1. Cs₂NaTaTeSe₃ [Cm, no. 8]: PBEsol me* 0.88 m₀
2. Ca₄PBiCl₂ [P2/m, no. 10]: r²SCAN+D3(BJ)-ATM me* 0.41 m₀
3. MgAgGaSe₃ [Cm, no. 8]: PBEsol (remark: doubtful: the gap is so narrow that the bands may be inverted) me* 0.08 m₀
4. VCr₃Se₃S₃ [P1, no. 1]: r2SCAN (remark: not the ground state; doubtful) me* 1.91 m₀
5. GaBiIn₂S₆ [Cm, no. 8]: r²SCAN+rVV10 me* 0.59 m₀
6. LiSrAs [P-6m2]: PBEsol+D3(BJ) me* 0.75 m₀
7. GaAlB₂N₄ [Cm, no. 8]: r2SCAN me* 0.44 m₀
8. Ag₂GeMoN₄ [I4̄, no. 82]: SOGGA (remark: doubtful: the gap is so narrow that the bands may be inverted) me* 0.66 m₀
9. CsRb₃Pb₄I₁₂ [Pm, no. 6]: AM05 me* 0.48 m₀
10. Zn₆TiO₈ [Fm3̄m, no. 225]: PBEsol+U me* 0.24 m₀
11. KBa₂SbO [P4/mmm, no. 123]: MS1 me* 0.18 m₀
12. Ge₃Si [P4̄m2, no. 115], pressure: 4 GPa: PBEsol (remark: doubtful) me* 0.39 m₀
13. BaCdO₂ [R3̄m, no. 166]: PBEsol me* 0.28 m₀
14. MgZn3SeTe2S [Pm]: WC me* 0.10 m₀
15. Ca₂AsPS₆ [R3, no. 146]: LDA me* 0.95 m₀
16. Li₄CuNI₂ [Immm, no. 71]: AK13 me* 0.42 m₀
17. Be₂CdSSe₂ [Cmc2₁, no. 36]: PBEsol me* 0.25 m₀
18. Cs₂CaZn₂Se₃S [Cm, no. 8]: PBEsol me* 0.25 m₀
19. Ag₄TiS₄ [I4̄2m, no. 121]: TASK me* 1.90 m₀
20. In₂Ga₂AlN₅ [Imm2, no. 44]: PBEsol me* 0.11 m₀
21. BaP2O6 [P-31m]: PBEsol me* 0.59 m₀
22. AgAlCOCl₄ [P1̄, no. 2]: LDA (remark: doubtful) me* 5.31 m₀
23. BaAu₂SnS₂Se₂ [C2, no. 5]: PBEsol me* 0.39 m₀
24. SnGe₃S₈ [P1, no. 1]: r2SCAN me* 0.53 m₀
25. BaSrCaAs₂ [Cmc2₁, no. 36]: optB88-vdW me* 0.39 m₀
26. Al₄Ga₂SbAs₅ [R3, no. 146]: r2SCAN me* 0.11 m₀
27. Fr₄AgAu₃S₄ [C2/m, no. 12]: PBEsol me* 0.38 m₀
28. MgSc₂O₄ [Imma, no. 74]: PBEsol me* 0.99 m₀
29. NaLiSnF₆ [P312, no. 149]: r2SCAN me* 0.73 m₀
30. Sc4Ga3N7 [R-3m]: PBEsol me* 0.29 m₀
31. GaB₃As₃Sb [P3m1, no. 156]: HSE06 me* 0.28 m₀
32. Na2ThSnS4 [P2/m]: HISS+SOC me* 0.76 m₀